Computed values

Crystal  Symmetry  System  Functional  Calculated band gap [eV]
LaRuSi2  #11  (010) facet, film thickness 10.2 Å  rev-vdW-DF2  0.00
CsBaIrH6  #216  (110) facet, film thickness 11.7 Å  hybrid DFT (HSE06)  3.82
WMo  P4/nmm  (100) surface, 4.4 Å film  r²SCAN+SOC  0.00
9R-barium germanate  -  -  hybrid DFT (HSE06)  3.77